DFT results

| formula | case | method | remark | net Mo growth per cycle (100 °C) [atoms/nm²] | net Mo growth per cycle (300 °C) [atoms/nm²] | net Mo growth per cycle (400 °C) [atoms/nm²] |
|---|---|---|---|---|---|---|
| thermal ALD cycle Mo(PF$_3$)$_6$ / purge / HCOOH / purge for Mo on Mo(110) | doses: 10 Pa for 2 s then 100 Pa for 10 s, with 5 s purges | a mean-field microkinetic model on optB88-vdW//rev-vdW-DF2 (worse than guessing on published processes) | this model missed its lab check; saturation is unsure, as dense layers rebuild the surface; no growth of Mo, with solid MoO2 favoured; that may be false, as this functional puts deposition too far uphill | 0.00 | 0.00 | 0.00 |